First-principles data

Calculations on a 2D sheet of Ga₂Te₅ [Cmc2₁] (2 ML) with HLE16 (remark: doubtful) yield an electron affinity (EA) of 4.9 eV.
Calculations on Zn₂Au₄Ce [I4/mmm] with MACE-MPA-0 (machine-learned potential) yield a V/N of 19 Å3/atom.
Calculations on a (112̄0)-oriented SnGe₄SSe₄ surface [R3m] (3.9-Å-thick slab) with PET-OMAD-S (machine-learned potential) yield a specific surface energy of 0.3 J/m^2.
With SG4, we obtain for In₄Au₅Ni [C2/m] a N(E) within ~0.2 eV of E_F of 0.430 states/eV per atom.
Calculations on substitutional zinc on the indium site (site 1 of 4) in GaIn₄P₂Sb₃ [P1] (1 in every 16 substituted) with r2SCAN+D4+SOC (remark: doubtful: it includes the strain energy of another functional's geometry) yield a substitutional energy of 0.3 eV.
With HLE17, we obtain for a (101)-oriented L10 CuAu surface [P4/mmm] (19.9-Å-thick slab) a work function φ of 5.3 eV.
Calculations on a (112̄0)-oriented ScKSe₂ surface [R3̄m] (3.9-Å-thick slab) with HISS yield an E_vac − E_VBM of 6.0 eV.
Calculations on Pt₂IrNb₃ [P4/mmm] with r2SCAN yield an E_f of -0.7 eV per atom.
With PBEsol, we obtain for Hf2ZrNiPd3As4 [Cm] a V/N of 19 Å3/atom.
Calculations on substitutional germanium on the aluminum site in AlNi₃Co₃Nb [Amm2] (1 in every 4 substituted) with PBEsol+DMFT yield a maximum long-time d-shell magnetic moment in the paramagnetic phase of 0.485 μ_B and a highest instantaneous on-site magnetic moment of the d electrons of 1.738 μ_B.
Calculations on Cu₃Au [P6₃/mmc] with LDA yield a N(E) within ~0.4 eV of E_F of 0.294 states/eV per atom.
With PET-MAD-S 1.6 (machine-learned potential), we obtain for substitutional tellurium on the antimony site (site 1 of 2) in Cd₂RbCsSb₂ [P4mm] (1 in every 8 substituted) a substitutional energy of -1.0 eV.
With optB88-vdW, we obtain for Ag6InSb [I4/mmm] (remark: doubtful: it includes the strain energy of another functional's geometry) an E_f of 0.1 eV per atom.
Calculations on neutral magnesium on the hafnium site in HfY₂MgO₆ [R3] (supercell size: 40 atoms, reference: pure elements) with PBEsol yield an E_form of 7.6 eV.
Calculations on a neutral nitrogen vacancy defect (site 8 of 8) in TiZr₄Hf₃N₈ [Cm] (cell size N_atoms = 48) with PBEsol+DMFT yield a maximum long-time d-shell magnetic moment in the paramagnetic phase of 0.095 μ_B and a highest instantaneous on-site magnetic moment of the d electrons of 1.415 μ_B.
Calculations on substitutional molybdenum on the rhenium site (7-fold site) in ReI₃ [P2₁/m] (1 in every 6 substituted) with LDA yield a total spin moment per cell of 0.981 μ_B and a largest local spin magnetic moment μ_spin of 0.241 μ_B.
Calculations on substitutional niobium on the molybdenum site (site 3 of 3) in Mo₃WS₂Te₆ [Pm] (1 in every 6 substituted) with rVV10 yield a substitutional energy of -0.9 eV.
Calculations on substitutional antimony on the sulfur site (next to 2 Ba, 3 K and 1 Th) in ThBaK₂S₄ [P2/m] (1 in every 16 substituted) with r2SCAN+D4 yield a total spin moment per cell of 1 μ_B and a largest local spin magnetic moment μ_spin of 0.543 μ_B.
Calculations on a (100)-oriented Al₆PAs₅ surface [C2] (17.9-Å-thick slab) with r2SCAN+D3(BJ) yield an E_vac − E_VBM of 5.7 eV.
Calculations on substitutional aluminum on the silicon site in FeSi-type TcSi (1 in every 16 substituted) with HSE06 yield a substitutional energy of 0.5 eV.
Calculations on a (112̄0)-oriented Cd₄NaAs₃ surface [R3̄m] (6.7-Å-thick slab) with SOGGA yield a N(E) within ~0.2 eV of E_F of 0.114 states/eV per atom.
With HSE06, we obtain for the (101) surface of V6Ga2C [I4/mmm] (13.2 Å film) a work function φ of 4.3 eV.
With PET-OMat-S (machine-learned potential), we obtain for substitutional nickel on the copper site in wurtz-stannite Cu₂MgSiSe₄ (1 in every 8 substituted) a substitutional energy of 0.6 eV.
Calculations on K substituting for Ba in BaCuGe3 [I4mm] (1 in 5) with PBEsol (remark: doubtful) yield a substitutional energy of 1.6 eV.
With vdW-DF3-opt1, we obtain for a neutral Al-on-Y antisite (4-fold site) in Y5InAl2 [Fmmm] (32-atom cell, from the pure elements) (remark: doubtful: it includes the strain energy of another functional's geometry) an E_form of 0.0 eV.
Calculations on AlZnAgSc [F4̄3m] with PBEsol yield a bulk modulus K of 101 GPa.
With HSE06, we obtain for substitutional cesium on the barium site in Ba₂P [Cmce] (1 in every 16 substituted) a substitutional energy of 1.2 eV.
Calculations on AgCoZr₄ [P4/mcc] with EAM (force field) yield a V/N of 20 Å3/atom.
Calculations on a neutral cobalt vacancy defect (next to 9 Co and 3 Fe) in Co₃Fe [R3̄m] (cell size N_atoms = 36) with r2SCAN yield a N(E) within ~0.4 eV of E_F of 0.766 states/eV per atom, a spin polarization around the Fermi energy of -64.62 %, a total spin moment per cell of 72.67 μ_B and a largest local spin magnetic moment μ_spin of 2.889 μ_B.
With r2SCAN, we obtain for a (110)-oriented SnPd surface [Pnma] (6.6-Å-thick slab) a work function φ of 4.4 eV.
Calculations on substitutional platinum on the cobalt site in Ni₅CoFe₆ [P4/mmm] (1 in every 4 substituted) with PBEsol yield an a of 3.515 angstrom, a c-axis length of 10.58 angstrom, a ⟨d⟩ from the doped site to its 12 NNs of 2.538 angstrom and a relative variation of the volume per atom of 1.238 %.
Calculations on PbCu₆Pt₂Sr₄As₇ [Cm] (distant dopant pair) with BEEF-vdW yield a N(E) within ~0.4 eV of E_F of 0.374 states/eV per atom.